Pd$_{6}$TeS$_{8}$(311) slab (Fm-3m); r²SCAN+rVV10; E$_{surf}$ 0.71 J m⁻²
InTl$_{3}$Sb$_{2}$Te$_{2}$Se$_{4}$(0001) slab (P3m1); DFT-r2SCAN; E$_{surf}$ 0.20 J m⁻²
Cd$_{2}$B$_{9}$N$_{9}$(0001) slab (P-6); DFT-r2SCAN; E$_{surf}$ 0.06 J m⁻²
AlInAu$_{2}$Te$_{4}$(100) slab (I-4); DFT-r2SCAN; E$_{surf}$ 0.40 J m⁻²